Simulation summary

transition-state theory on r²SCAN+rVV10 predicts that the reaction MoCp2H2 → MoH(C5H5)2* + H* (MoCp2H2 = bis(cyclopentadienyl)dihydridomolybdenum) at a full inhibitor layer of (dimethylamino)trimethylsilane (bound by SiMe3(NMe2) → SiC5H14N* + ½ H2; 2.0 per nm²), less one molecule per cell, on bare W(110) (1.48 nm² cell, gas at 10 Pa) (remark: not checked against measurements; from a constrained structure, not a true saddle; with estimated vibrations) has a Arrhenius activation energy of the reaction from the adsorbed state (250 °C) of 0.34 eV, a log10 of the prefactor of the reaction from the adsorbed state in s⁻¹ (250 °C) of 13.1, a log10 of the rate constant of the reaction from the adsorbed state in s⁻¹ (250 °C) of 9.8, a log10 of the reverse rate constant in s⁻¹ (250 °C) of 13.0 and a log10 of the reaction probability per collision (250 °C) of 0.0.
transition-state theory on optB88-vdW//r²SCAN+rVV10 gives the reaction Hf(NMe2)4 → C8H23HfN4* + H* (by C-H scission; Hf(NMe2)4 = tetrakis(dimethylamido)hafnium) at a full inhibitor layer of HCOOH (bound by HCOOH → CHO2* + ½ H2; 7.6 per nm²), less one molecule per cell, on bare Ru(0001) (1.57 nm² cell, gas at 10 Pa) (remark: not checked against measurements; the inhibitors move aside, over an unknown barrier; with estimated vibrations) a Arrhenius activation energy of the reaction from the adsorbed state (250 °C) of 0.36 eV, a log10 of the rate constant of the reaction from the adsorbed state in s⁻¹ (250 °C) of 5.1, a log10 of the reverse rate constant in s⁻¹ (250 °C) of 7.1 and a log10 of the reaction probability per collision (250 °C) of -4.6.
transition-state theory on rev-vdW-DF2//r²SCAN+rVV10 predicts that the reaction [C5H7O2]* + Ru(EtCp)2 → EtCp* + [C5H7O2]Ru(EtCp)* (Ru(EtCp)2 = bis(ethylcyclopentadienyl)ruthenium) at a full inhibitor layer of acetylacetone (enol) (bound by Hacac → C5H7O2* + ½ H2; 3.4 per nm²) on bare TiN(100) slab (1.78 nm² cell, gas at 10 Pa) (remark: not checked against measurements; a structure isn't fully relaxed; a surface atom is drawn up, over an unknown barrier; from a constrained structure, not a true saddle; its electronic state is in doubt; with estimated vibrations) has a Arrhenius activation energy of the reaction from the adsorbed state (250 °C) of 7.94 eV, a log10 of the rate constant of the reaction from the adsorbed state in s⁻¹ (250 °C) of -63.0 and a log10 of the reaction probability per collision (250 °C) of -77.2.
transition-state theory on optB88-vdW//r²SCAN+rVV10 gives the reaction Ru(CO)3(tmm·H)* + H2 → RuH(CO)3(tmm·H)* + H* (with that H on an atom that held the fragment, and then RuC7H8O3 leaves to the gas) on amorphous Ta2O5 surface with 4.7 OH groups per nm² after Ru(tmm)(CO)3 reacts with O-H* to form O-Ru(CO)3(tmm·H)* (1.27 nm² cell, gas at 10 Pa) (remark: not checked against measurements; one patch of a glass that a learned potential made; the slab has a lower form) a Arrhenius activation energy of the reaction from the adsorbed state (250 °C) of 1.06 eV, a log10 of the rate constant of the reaction from the adsorbed state in s⁻¹ (250 °C) of 1.1, a log10 of the reverse rate constant in s⁻¹ (250 °C) of 0.4, a Arrhenius activation energy of desorption of the gaseous product (250 °C) of 1.14 eV, a log10 of the rate constant of desorption of the gaseous product in s⁻¹ (250 °C) of 8.2 and a log10 of the reaction probability per collision (250 °C) of -9.5.
transition-state theory on r²SCAN+rVV10 predicts that the reaction [C2H3O2]* + Hf(NMe2)4 → NMe2* + [C2H3O2]Hf(NMe2)3* (Hf(NMe2)4 = tetrakis(dimethylamido)hafnium) at a full inhibitor layer of acetic acid (bound by AcOH → C2H3O2* + H*; 3.2 per nm²) on clean (001) surface of C54-TiSi2 (1.57 nm² cell, gas at 10 Pa) (remark: not checked against measurements; from a constrained structure, not a true saddle; the slab has a lower form; with estimated vibrations) has a Arrhenius activation energy of the reaction from the adsorbed state (250 °C) of 0.54 eV, a log10 of the prefactor of the reaction from the adsorbed state in s⁻¹ (250 °C) of 8.1, a log10 of the rate constant of the reaction from the adsorbed state in s⁻¹ (250 °C) of 2.9, a log10 of the reverse rate constant in s⁻¹ (250 °C) of 12.7 and a log10 of the forward rate per site in s⁻¹, ignoring the reverse reaction (250 °C) of -4.4.
transition-state theory on optB88-vdW//r²SCAN+rVV10 predicts that the reaction O-H* + Si(nPr)Cl3 → O-Si(nPr)Cl2* + HCl (Si(nPr)Cl3 = trichloro(propyl)silane) on methylated a-SiO2 (SiOCH model) with 2.8 Si-CH3 and 1.4 OH per nm² (1.45 nm² cell, gas at 10 Pa) (remark: r2SCAN+rVV10 missed its lab check on sticking probabilities; one patch of a glass that a learned potential made; the slab may have a lower form) has a Arrhenius activation energy of the reaction from the adsorbed state (250 °C) of 1.15 eV, a log10 of the rate constant of the reaction from the adsorbed state in s⁻¹ (250 °C) of -0.1, a log10 of the reverse rate constant in s⁻¹ (250 °C) of -2.7 and a log10 of the reaction probability per collision (250 °C) of -9.9.
transition-state theory on ωB97M-V//r²SCAN+rVV10 predicts that the reaction [C5HF6O2]* + Mo(CO)6 → [C5HF6O2]Mo(CO)5* + CO at a full inhibitor layer of hexafluoroacetylacetone (enol) (bound by Hhfac + OH* → C5HO2F6* + H2O; 2.7 per nm²), less one molecule per cell, on a-Al2O3 slab with 7.2 surface OH per nm² (1.11 nm² cell, gas at 10 Pa) (remark: not checked against measurements; one patch of a glass that a learned potential made; the slab has a lower form; with estimated vibrations) has a Arrhenius activation energy of the reaction from the adsorbed state (250 °C) of 1.63 eV, a log10 of the rate constant of the reaction from the adsorbed state in s⁻¹ (250 °C) of -3.5, a log10 of the reverse rate constant in s⁻¹ (250 °C) of 12.1 and a log10 of the reaction probability per collision (250 °C) of -15.3.
transition-state theory on r²SCAN+rVV10 predicts that the reaction O-H* + HfCl4 → O-HfCl3* + HCl at a full inhibitor layer of bis(dimethylamino)dimethylsilane (bound by SiMe2(NMe2)2 + H* → SiC4H12N* + C2H7N; 2.0 per nm²) on β-Si3N4(0001) surface terminated with 6.0 OH nm⁻² and 6.0 NH nm⁻² (1.50 nm² cell, gas at 10 Pa) (remark: not checked against measurements; the slab has a lower form; with estimated vibrations) has a Arrhenius activation energy of the reaction from the adsorbed state (250 °C) of 1.39 eV, a log10 of the prefactor of the reaction from the adsorbed state in s⁻¹ (250 °C) of 13.1, a log10 of the rate constant of the reaction from the adsorbed state in s⁻¹ (250 °C) of -0.3, a log10 of the reverse rate constant in s⁻¹ (250 °C) of 10.4 and a log10 of the reaction probability per collision (250 °C) of -10.5.
transition-state theory on r²SCAN+rVV10 predicts that the reaction Si-H* + Ru(tmm)(CO)3 → Si-Ru(CO)3(tmm·H)* (Ru(tmm)(CO)3 = tricarbonyl(trimethylenemethane)ruthenium) on Si(100)-(2×1):H with one H per dimer atom (1.18 nm² cell, gas at 10 Pa) (remark: this method missed its lab check on sticking probabilities; from a constrained structure, not a true saddle; with estimated vibrations) has a Arrhenius activation energy of the reaction from the adsorbed state (250 °C) of 1.51 eV, a log10 of the prefactor of the reaction from the adsorbed state in s⁻¹ (250 °C) of 13.8, a log10 of the rate constant of the reaction from the adsorbed state in s⁻¹ (250 °C) of -0.7, a log10 of the reverse rate constant in s⁻¹ (250 °C) of -2.4 and a log10 of the forward rate per site in s⁻¹, ignoring the reverse reaction (250 °C) of -10.8.
transition-state theory on HSE06-D3(BJ)//r²SCAN+rVV10 predicts that the reaction O-H* + Ru(EtCp)2 → O-Ru(EtCp)* + EtCpH (Ru(EtCp)2 = bis(ethylcyclopentadienyl)ruthenium) at a full inhibitor layer of (dimethylamino)trimethylsilane (bound by SiMe3(NMe2) + H* → SiC3H9* + C2H7N; 3.4 per nm²), less one molecule per cell, on a-TiO2 slab with 4.1 surface OH per nm² (1.46 nm² cell, gas at 10 Pa) (remark: not checked against measurements; one patch of a glass that a learned potential made; with estimated vibrations) has a Arrhenius activation energy of the reaction from the adsorbed state (250 °C) of 2.28 eV, a log10 of the rate constant of the reaction from the adsorbed state in s⁻¹ (250 °C) of -9.3, a log10 of the reverse rate constant in s⁻¹ (250 °C) of 3.9, a Arrhenius activation energy of desorption of the gaseous product (250 °C) of 1.13 eV, a log10 of the rate constant of desorption of the gaseous product in s⁻¹ (250 °C) of 7.4 and a log10 of the reaction probability per collision (250 °C) of -18.6.
transition-state theory on rev-vdW-DF2//r²SCAN+rVV10 gives the reaction RuCp2 → C10H9Ru* + H* (by C-H scission; RuCp2 = bis(cyclopentadienyl)ruthenium) at a full inhibitor layer of butylphosphonic acid (bound by BuPO3H2 → PC4H10O3* + ½ H2; 5.4 per nm²), less one molecule per cell, on bare copper(111) (1.48 nm² cell, gas at 10 Pa) (remark: not checked against measurements; a higher saddle may lie on the way; an unconfirmed saddle; the inhibitors move aside, over an unknown barrier; the reference layer relaxed to a lower form; with estimated vibrations) a Arrhenius activation energy of the reaction from the adsorbed state (250 °C) of 3.84 eV, a log10 of the rate constant of the reaction from the adsorbed state in s⁻¹ (250 °C) of -24.3, a log10 of the reverse rate constant in s⁻¹ (250 °C) of 8.4 and a log10 of the reaction probability per collision (250 °C) of -37.6.
transition-state theory on optB88-vdW//r²SCAN+rVV10 gives the reaction O-H* + HfCp(NMe2)3 → O-Hf(C5H5)(NMe2)2* + HNMe2 (HfCp(NMe2)3 = (cyclopentadienyl)tris(dimethylamido)hafnium) at a full inhibitor layer of bis(dimethylamino)dimethylsilane (bound by SiMe2(NMe2)2 + H* → SiC4H12N* + C2H7N; 1.7 per nm²) on a-HfO2 slab with 6.7 surface OH per nm² (1.19 nm² cell, gas at 10 Pa) (remark: not checked against measurements; one patch of a glass that a learned potential made; with estimated vibrations) a Arrhenius activation energy of the reaction from the adsorbed state (250 °C) of 1.97 eV, a log10 of the rate constant of the reaction from the adsorbed state in s⁻¹ (250 °C) of -10.9 and a log10 of the reaction probability per collision (250 °C) of -21.4.
transition-state theory on HSE06-D3(BJ)//r²SCAN+rVV10 gives the reaction O-H* + MoO2Cl2 → O-MoO2Cl* + HCl on OH-terminated 4H-SiC(0001) (one OH per surface Si atom) (0.98 nm² cell, gas at 10 Pa) (remark: r2SCAN+rVV10 missed its lab check on sticking probabilities; a higher saddle may lie on the way; a lower path may exist; on the hexagonally stacked one of this polytype's two terraces) a Arrhenius activation energy of the reaction from the adsorbed state (250 °C) of 0.54 eV, a log10 of the rate constant of the reaction from the adsorbed state in s⁻¹ (250 °C) of 5.1, a log10 of the reverse rate constant in s⁻¹ (250 °C) of 1.5 and a log10 of the reaction probability per collision (250 °C) of -7.4.
transition-state theory on r²SCAN+rVV10 predicts that the reaction Ru(EtCp)2 → C14H17Ru* + H* (by C-H scission, and then H2O leaves to the gas, taking the surface's OH with it; Ru(EtCp)2 = bis(ethylcyclopentadienyl)ruthenium) on Cu2O(100) with 5.6 bridging OH per nm² (a model of copper's native oxide) (1.43 nm² cell, gas at 10 Pa) (remark: this method missed its lab check on sticking probabilities) has a Arrhenius activation energy of the reaction from the adsorbed state (250 °C) of 1.49 eV, a log10 of the prefactor of the reaction from the adsorbed state in s⁻¹ (250 °C) of 13.5, a log10 of the rate constant of the reaction from the adsorbed state in s⁻¹ (250 °C) of -0.9, a log10 of the reverse rate constant in s⁻¹ (250 °C) of -0.4 and a log10 of the reaction probability per collision (250 °C) of -8.8.
transition-state theory on ωB97M-V//r²SCAN+rVV10 gives the reaction EtOH → OEt* + H* (by O-H scission; EtOH = ethanol) on a-WO3 with 4.1 OH/nm² (W native oxide model) (1.46 nm² cell, gas at 10 Pa) (remark: r2SCAN+rVV10 missed its lab check on sticking probabilities; one patch of a glass that a learned potential made; with estimated vibrations) a Arrhenius activation energy of the reaction from the adsorbed state (250 °C) of 1.12 eV, a log10 of the rate constant of the reaction from the adsorbed state in s⁻¹ (250 °C) of 2.7, a log10 of the reverse rate constant in s⁻¹ (250 °C) of 4.7 and a log10 of the forward rate per site in s⁻¹, ignoring the reverse reaction (250 °C) of -3.2.
transition-state theory on r²SCAN+rVV10 gives the reaction N-H* + Ge2H6 → N-GeH3* + GeH4 on a-Si2N2O with NH2, OH and NH surface densities of 1.7, 3.4 and 3.4 nm⁻² (1.18 nm² cell, gas at 10 Pa) (remark: this method missed its lab check on sticking probabilities; a higher saddle may lie on the way; an approximate top, which may be no true saddle; its edge-sharing tetrahedra may be unusually reactive; one patch of a glass that a learned potential made; the slab has a lower form; with estimated vibrations) a Arrhenius activation energy of the reaction from the adsorbed state (250 °C) of 1.73 eV, a log10 of the prefactor of the reaction from the adsorbed state in s⁻¹ (250 °C) of 11.8, a log10 of the rate constant of the reaction from the adsorbed state in s⁻¹ (250 °C) of -4.8, a log10 of the reverse rate constant in s⁻¹ (250 °C) of -0.5 and a log10 of the reaction probability per collision (250 °C) of -17.3.
transition-state theory on rev-vdW-DF2//r²SCAN+rVV10 predicts that the reaction O-H* + Ru(EtCp)2 → O-Ru(EtCp)* + EtCpH (Ru(EtCp)2 = bis(ethylcyclopentadienyl)ruthenium) at a full inhibitor layer of 3-hexyne (bound by hexyne + H* → C6H11*; 3.0 per nm²) on hydroxylated monoclinic ZrO2(-111) with 4.5 bridging OH nm⁻² (1.33 nm² cell, gas at 10 Pa) (remark: not checked against measurements; from a constrained structure, not a true saddle; with estimated vibrations) has a Arrhenius activation energy of the reaction from the adsorbed state (250 °C) of 5.57 eV, a log10 of the rate constant of the reaction from the adsorbed state in s⁻¹ (250 °C) of -41.1 and a log10 of the reaction probability per collision (250 °C) of -54.3.
transition-state theory on rev-vdW-DF2//r²SCAN+rVV10 gives the reaction Ru(EtCp)2 → Ru(EtCp)* + EtCp* (Ru(EtCp)2 = bis(ethylcyclopentadienyl)ruthenium) on bare cobalt(0001) (0.84 nm² cell, gas at 10 Pa) (remark: this method missed its lab check on sticking probabilities; a higher saddle may lie on the way; a lower, reacted state exists; crowded by its periodic images) a Arrhenius activation energy of the reaction from the adsorbed state (250 °C) of 0.58 eV, a log10 of the rate constant of the reaction from the adsorbed state in s⁻¹ (250 °C) of 6.8, a log10 of the reverse rate constant in s⁻¹ (250 °C) of -2.2 and a log10 of the forward rate per site in s⁻¹, ignoring the reverse reaction (250 °C) of 3.0.
transition-state theory on r²SCAN+rVV10 gives the reaction Mo(CO)6 → Mo(CO)5* + CO on amorphous InGaZnO4 with 6.9 OH per nm² (1.16 nm² cell, gas at 10 Pa) (remark: this method missed its lab check on sticking probabilities; one patch of a glass that a learned potential made; the slab has a lower form) a Arrhenius activation energy of the reaction from the adsorbed state (250 °C) of 1.04 eV, a log10 of the prefactor of the reaction from the adsorbed state in s⁻¹ (250 °C) of 12.9, a log10 of the rate constant of the reaction from the adsorbed state in s⁻¹ (250 °C) of 2.9, a log10 of the reverse rate constant in s⁻¹ (250 °C) of 7.4 and a log10 of the reaction probability per collision (250 °C) of -7.9.
transition-state theory on r²SCAN+rVV10 predicts that the reaction pyridine → C5H4N* + H* (by C-H scission) on model of the native oxide film on cobalt, wurtzite CoO(0001) with bridging OH at a surface density of 5.7 nm⁻² (1.40 nm² cell, gas at 10 Pa) (remark: this method missed its lab check on sticking probabilities; a lower path may exist; includes a rearrangement of the surface; other bonds change too) has a Arrhenius activation energy of the reaction from the adsorbed state (250 °C) of 0.91 eV, a log10 of the prefactor of the reaction from the adsorbed state in s⁻¹ (250 °C) of 12.9, a log10 of the rate constant of the reaction from the adsorbed state in s⁻¹ (250 °C) of 4.1 and a log10 of the forward rate per site in s⁻¹, ignoring the reverse reaction (250 °C) of 2.5.